First-principles data

We ran r2SCAN+rVV10 on YCeK2Se4 [P2/m] and found that its principal EFG component Vzz at the Y site is 1.43 ×10²¹ V/m² and its electric field gradient asymmetry η at the yttrium nucleus is 0.04.

We ran HSE06 on KBC3F5 [P2_1/c] and found that its calculated smallest valence-to-conduction band separation at the same k-point is 5.30 eV and its calculated E_gap with SO coupling is 5.19 eV.